When the elementary step H2O* → OH* + H* on PF3-covered Ru(0001) with 2.9 preadsorbed PF3 per nm² (1.02 nm² cell) is calculated with harmonic transition-state theory on r2SCAN+rVV10//rev-vdW-DF2 (remark: the same calculation in rev-vdW-DF2 missed its lab check on clean surfaces' barriers), the log10 of the forward rate constant in s⁻¹ (200 °C) is 4.3, the log10 of the forward rate constant in s⁻¹ (300 °C) is 5.7, the log10 of the forward rate constant in s⁻¹ (400 °C) is 6.7 and the log10 of the backward rate constant in s⁻¹ (300 °C, per site at unit coverages) is 1.5.

We ran harmonic transition-state theory on r2SCAN+rVV10//rev-vdW-DF2 on the reaction Ta((CH3)3CN)(N(CH3)2)2N* + H* → Ta((CH3)3CN)(N(CH3)2)N* + HN(CH3)2* on N-terminated ε-TaN(10-11) (remark: the same calculation in rev-vdW-DF2 missed its lab check on barriers) and found that its log10 of the forward rate constant in s⁻¹ (200 °C, per site at unit coverages) is -7.6, its log10 of the forward rate constant in s⁻¹ (300 °C, per site at unit coverages) is -4.2, its log10 of the forward rate constant in s⁻¹ (400 °C, per site at unit coverages) is -1.8 and its log10 of the backward rate constant in s⁻¹ (300 °C, per site at unit coverages) is -3.7.

When the reaction Rh(CH2CHCH2)(CO)2* + O* → Rh(CH2CHCH)(CO)2* + OH* on Rh(111) precovered with 7.9 O per nm² (1.01 nm² cell) is calculated with harmonic transition-state theory on RPBE//rev-vdW-DF2 (remark: the layer rearranges into a higher form than its reference, and a lower one may exist; the search may have missed a lower arrangement of the layer; may be too fast, as any rise to the separated fragments isn't counted), the log10 of the forward rate constant in s⁻¹ (200 °C, per site at unit coverages) is -3.9, the log10 of the forward rate constant in s⁻¹ (300 °C, per site at unit coverages) is -0.9 and the log10 of the forward rate constant in s⁻¹ (400 °C, per site at unit coverages) is 1.2.

When the reaction CO* → C* + O* on Mo(110) precovered with 6.2 I per nm² (1.12 nm² cell) is calculated with harmonic transition-state theory on RPBE//rev-vdW-DF2 (remark: the barrier may be too high, as the path starts above the reactants' lowest state), the log10 of the forward rate constant in s⁻¹ (200 °C) is -4.1, the log10 of the forward rate constant in s⁻¹ (300 °C) is -1.3, the log10 of the forward rate constant in s⁻¹ (400 °C) is 0.7 and the log10 of the backward rate constant in s⁻¹ (300 °C, per site at unit coverages) is -8.7.

We ran harmonic transition-state theory on optB88-vdW//rev-vdW-DF2 on the reaction Cu(hfac)(vtms)* → Cu(CF3C(O)CC(CF3)O)(vtms)* + H* on Al-terminated θ-CuAl2(001) precovered with 21.9 Cu per nm² (1.83 nm² cell, hfac: hexafluoroacetylacetonate, vtms: vinyltrimethylsilane, SiC5H12) (remark: the same calculation in rev-vdW-DF2 missed its lab check on clean surfaces' barriers; the surface itself rearranges; the layer rearranges into a lower form than its reference; it may split as it lands; counts from the reactant's rearranged layer; the top may be too high, as its layer is in a higher form than the reactant's; the layer is metastable; may be too fast, as any rise to the separated fragments isn't counted) and found that its log10 of the forward rate constant in s⁻¹ (200 °C) is -5.5, its log10 of the forward rate constant in s⁻¹ (300 °C) is -2.3 and its log10 of the forward rate constant in s⁻¹ (400 °C) is -0.1.

We ran harmonic transition-state theory on rev-vdW-DF2 on the reaction Ir(Me-amd)(CO)2* → Ir(CO)2* + Me-amd* on Ir(111) precovered with 7.4 O per nm² (1.61 nm² cell, Me-amd: N,N'-dimethylacetamidinate) (remark: this method missed its lab check on clean surfaces' barriers; DFT didn't follow the whole path; may be too fast, as any rise to the separated fragments isn't counted) and found that its log10 of the forward rate constant in s⁻¹ (200 °C) is 3.7, its log10 of the forward rate constant in s⁻¹ (300 °C) is 5.5, its log10 of the forward rate constant in s⁻¹ (400 °C) is 6.8 and its log10 of the reaction probability per collision from the gas (300 °C, if the layer doesn't block it) is 0.0.

We ran harmonic transition-state theory on rev-vdW-DF2 on the reaction HfH(NH2)CpCl2* → HfH(NH2)CpCl* + Cl* on Hf/N-terminated HfN(100) (remark: this method missed its lab check on barriers) and found that its log10 of the forward rate constant in s⁻¹ (200 °C) is 9.4, its log10 of the forward rate constant in s⁻¹ (300 °C) is 9.9, its log10 of the forward rate constant in s⁻¹ (400 °C) is 10.3 and its log10 of the backward rate constant in s⁻¹ (300 °C, per site at unit coverages) is 6.4.

We ran harmonic transition-state theory on RPBE//rev-vdW-DF2 on the reaction SiH3N(CH3)2* → SiH2N(CH3)2* + H* on Si-terminated tetragonal MoSi2(112) precovered with 8.1 Cl per nm² (1.24 nm² cell) (remark: the surface itself rearranges; the layer has a lower arrangement that the search missed; the saddle has no imaginary mode on a rigid slab; may include a further rebuilding of the surface; may be too fast, as any rise to the separated fragments isn't counted; the reactant is unbound in this method, so this means little) and found that its log10 of the forward rate constant in s⁻¹ (200 °C) is -9.4, its log10 of the forward rate constant in s⁻¹ (300 °C) is -5.8 and its log10 of the forward rate constant in s⁻¹ (400 °C) is -3.2.